DFT results

zinc blende SiGe, Pd replacing Si (Pd_Si), an ordered alloy, charge -1, spin 1/2, about C1 symmetry, nucleus: Ge with 4 Si at 2.40 to 2.41 Å, 6.13 Å from the atom with the most spin
functional: HSE06 hybrid DFT
remark: not the lowest state that a search found; the ground state is unsure; sensitive to the k-mesh; rough, as it's sensitive to the k-mesh; the isotropic part lacks core polarization
⁷³Ge principal hyperfine coupling constant of smallest magnitude: -11.1 MHz
⁷³Ge hyperfine principal value A2 (ordered by magnitude): -11.4 MHz
principal ⁷³Ge HFCC of greatest magnitude: -16.3 MHz

rutile GeO2, Hg replacing Ge (Hg_Ge), charge 0, spin 1, about D2h symmetry, nucleus: Ge with 6 O at 1.87 to 1.89 Å, 3.47 Å from the atom with the most spin, mean of 4 alike
functional: HSE06 hybrid DFT
remark: the isotropic part lacks core polarization
⁷³Ge principal hyperfine coupling constant of smallest magnitude: 1.68 MHz
⁷³Ge hyperfine principal value A2 (ordered by magnitude): 1.91 MHz
principal ⁷³Ge HFCC of greatest magnitude: 1.96 MHz